Computed values

formula, case, method, remark, result
clean (100) surface of TiN, "reaction RuCpEt(CO)2 → Ru(C5H5)Et(CO)* + CO* (RuCpEt(CO)2 = dicarbonyl(cyclopentadienyl)(ethyl)ruthenium) at a full inhibitor layer of acetylacetone (enol) (bound by Hacac → C5H7O2* + ½ H2; 3.4 per nm²), less one molecule per cell,, in-plane cell area 1.78 nm², pressure of the gas 10 Pa", transition-state theory on rev-vdW-DF2//r2SCAN+rVV10, "not checked against measurements; an unconfirmed saddle; its electronic state is in doubt; the product can fall back, so it assumes a further step that takes 1 s; with estimated vibrations", "log10 of the net rate per site in s⁻¹, ignoring competing reactions (150 °C) -28.1; log10 of the net rate per site in s⁻¹, ignoring competing reactions (250 °C) -25.8; log10 of the net rate per site in s⁻¹, ignoring competing reactions (350 °C) -24.3"
clean W(110) surface, "reaction HfCl4 → HfCl3* + Cl* at a full inhibitor layer of butylsilane (bound by SiH3(nBu) → SiC4H11* + ½ H2; 4.7 per nm²), in-plane cell area 1.48 nm², pressure of the gas 10 Pa", transition-state theory on optB88-vdW//r2SCAN+rVV10, "not checked against measurements; from a constrained structure, not a true saddle; other bonds change too; the product can fall back, so it assumes a further step that takes 1 s; the top may be a constrained point on the way into the layer; with estimated vibrations", "log10 of the net rate per site in s⁻¹, ignoring competing reactions (150 °C) -20.2; log10 of the net rate per site in s⁻¹, ignoring competing reactions (250 °C) -19.0; log10 of the net rate per site in s⁻¹, ignoring competing reactions (350 °C) -18.2"
amorphous HfO₂ film surface with an areal OH density of 6.7/nm², "reaction acetone → C3H5O* + H* (as an enolate), in-plane cell area 1.19 nm², pressure of the gas 10 Pa", transition-state theory on ωB97M-V//r2SCAN+rVV10, "r2SCAN+rVV10 missed its lab check on sticking probabilities; a by-product's leaving isn't counted; one patch of a glass that a learned potential made; the product can fall back, so it assumes a further step that takes 1 s; with estimated vibrations", "log10 of the net rate per site in s⁻¹, ignoring competing reactions (150 °C) -9.1; log10 of the net rate per site in s⁻¹, ignoring competing reactions (250 °C) -10.2; log10 of the net rate per site in s⁻¹, ignoring competing reactions (350 °C) -11.0; log10 of the net rate per site in s⁻¹, ignoring competing reactions (450 °C) -11.6"
"methylated amorphous SiO2 (a model of SiOCH), with 2.8 Si-CH3 and 1.4 OH per nm², carrying the product of O-H* + Mo(C6H6)2 → O-Mo(C6H6)(C6H6·H)*", "reaction Mo(C6H6)(C6H6·H)* + H2 → MoH(C6H6)* + C6H6·H2, in-plane cell area 1.45 nm², pressure of the gas 10 Pa", transition-state theory on HSE06-D3(BJ)//r2SCAN+rVV10, not checked against measurements; a lower path may exist; one patch of a glass that a learned potential made; the slab may have a lower form; with estimated vibrations, "log10 of the net rate per site in s⁻¹, ignoring competing reactions (150 °C) -7.5; log10 of the net rate per site in s⁻¹, ignoring competing reactions (250 °C) -5.6; log10 of the net rate per site in s⁻¹, ignoring competing reactions (350 °C) -4.3; log10 of the net rate per site in s⁻¹, ignoring competing reactions (450 °C) -3.3"
clean Cu(111) surface, "reaction Ru(tmm)(CO)3 → Ru(tmm)(CO)2* + CO* (Ru(tmm)(CO)3 = tricarbonyl(trimethylenemethane)ruthenium) at a full inhibitor layer of 1,3-diisopropylimidazol-2-ylidene (bound by IiPr → IiPr*; 1.3 per nm²), less one molecule per cell,, in-plane cell area 1.48 nm², pressure of the gas 10 Pa", transition-state theory on rev-vdW-DF2//r2SCAN+rVV10, "not checked against measurements; the product can fall back, so it assumes a further step that takes 1 s; with estimated vibrations", "log10 of the net rate per site in s⁻¹, ignoring competing reactions (150 °C) 0.7; log10 of the net rate per site in s⁻¹, ignoring competing reactions (250 °C) -1.8; log10 of the net rate per site in s⁻¹, ignoring competing reactions (350 °C) -3.6"